Simulation summary

KAlSbH (R3m, rhombohedral) was studied in DFT (PBEsol), where its θD from elastic constants equals 256.6 K. CoNi3Cu2Sn2 (Fmmm, orthorhombic) (6 GPa) was studied in SCAN+rVV10, where its density of states N(E) averaged over approximately EF ± 0.2 eV equals 0.401 states/eV per atom. Al7As2Sb5 (R3m, rhombohedral) (+2% strain along the [11-20] axis, no transverse cell relaxation) was studied in hybrid DFT (HSE06), where its average nearest-neighbor distance equals 2.588 Å, its shortest bond length from As to its first coordination sphere equals 2.478 Å and its longest As bond length in the first coordination shell equals 2.599 Å. Within DFT (r2SCAN), VInO3 (R-3, rhombohedral) is found to have an electron effective mass of 0.76 m₀. HfZrS4 (P2/m, monoclinic) was studied in SevenNet-0+D3(BJ) (machine-learned potential), where its minimum optical phonon frequency ω_min at the Γ point (imaginary modes negative) equals 28.11 cm⁻¹. OsAlO4 (P21/c) was studied in DFT (PBEsol), where its longitudinal sound velocity vl (polycrystalline) equals 7.106 km s⁻¹, its speed of sound (shear waves, polycrystal) equals 3.816 km s⁻¹ and its θD from elastic constants equals 592.8 K. CaSn2As (P4/mmm) (on the lattice of CaSn2Sb) was studied in DFT (PBEsol), where its density of states N(E) averaged over approximately EF ± 0.2 eV equals 0.557 states/eV per atom and its average vF equals 6.757 10⁵ m/s. NbCu2Al (P4mm, tetragonal) was studied in DFT-LDA, where its density of states N(E) averaged over approximately EF ± 0.2 eV equals 0.338 states/eV per atom and its average vF equals 6.050 10⁵ m/s. Within DFT (r2SCAN), SrCuGe (P6_3/mmc, hexagonal) ((11-20) in-plane biaxial strain of +1.6%) is found to have an atomic volume of 23.9 Å3/atom. Within hybrid DFT (HSE06), Zn5Se4Te (R3m) is found to have a minimum optical phonon frequency ω_min at the Γ point (imaginary modes negative) of 34.94 cm⁻¹. In3Li (Pm-3m, cubic) was studied in DFT (PBEsol) (remark: doubtful: two programs disagree under PBEsol), where its λ equals 0.657. InAl3AsSb3 (Cm, monoclinic) (1 GPa) was studied in hybrid DFT (HSE06), where its minimum optical phonon frequency ω_min at the Γ point (imaginary modes negative) equals 42.08 cm⁻¹. Zr5VAu2 (P-4m2) was studied in PBEsol+SOC (remark: not the ground state), where its theoretical band-gap energy equals 0.00 eV. ScTiCu4GeAl (P4/mmm, tetragonal) was studied in HISS, where its theoretical band-gap energy equals 0.00 eV. La2IrAg (P2_1/m, monoclinic) was studied in hybrid DFT (HSE06), where its density of states N(E) averaged over approximately EF ± 0.4 eV equals 0.581 states/eV per atom. Within DFT (r2SCAN), ScNaF4 (P4/mmm) (remark: doubtful) is found to have a direction-averaged hole mass mh (harmonic mean) of 2.227 m₀. CaCu2Sn2 (C2/m, monoclinic) (-1% uniaxial strain parallel to [001]) was studied in r2SCAN+D3(BJ), where its atomic volume equals 20.6 Å3/atom. W3N2 (R-3m, rhombohedral) was studied in r2SCAN+rVV10, where its enthalpy of formation equals -0.32 eV per atom. CrB2 (P6_3/mmc, hexagonal) was studied in RPA@r2SCAN, where its enthalpy of formation equals -0.38 eV per atom. Experiment gives CrB2 (P6/mmm) a formation enthalpy of -130 kJ/mol (298 K). Within PET-OMAD-S (machine-learned potential), C49 HfSi2 (Cmcm) (remark: without LO-TO splitting) is found to have a maximum zone-center phonon frequency (no LO-TO splitting) of 438 cm⁻¹. CaAuZn3 (I4mm) was studied in WC, where its enthalpy of formation equals -0.33 eV per atom. Within DFT (r2SCAN), Ca2SiSe2S2 (Cc) is found to have a mean high-frequency relative permittivity of 4.994 and a zero-frequency electronic refractive index (directional average) of 2.235. Within MACE-MPA-0+D3(BJ) (machine-learned potential), Cd2SiTe4 (I-42m, tetragonal) is found to have a polycrystalline shear modulus in the Voigt-Reuss-Hill approximation of 10.33 GPa, a polycrystalline Young's modulus (Hill) of 27.55 GPa, a c11 of 41.11 GPa, a c12 of 18.20 GPa, a c13 of 24.76 GPa and a c33 of 30.77 GPa. AlInO2 (I4mm) (-2% uniaxial strain along [110]) was studied in DFT (r2SCAN) (remark: without LO-TO splitting), where its maximum zone-center phonon frequency (no LO-TO splitting) equals 681 cm⁻¹.